- Ni₂CoB₂ (space group Pnnm): r²SCAN mean atomic volume 8.3 Å³/atom
- Ni₇Ta₂Se (space group P4/nmm), no spin: r2SCAN+rVV10 ΔEf -0.29 eV atom⁻¹
- WPt₂O₅ (space group P1): r²SCAN mean atomic volume 13.5 Å³/atom
- FeCuTmSrO₅ (space group P4mm), couplings: orders-hse06, transition: Néel, kelvin: 300: UppASD on a fit to orders in HSE06 highest magnon frequency at 300 K 79.3 THz, line width Δν of the topmost magnon mode at 300 K 3.8 THz, Néel temperature used in the spin-dynamics simulation 765 K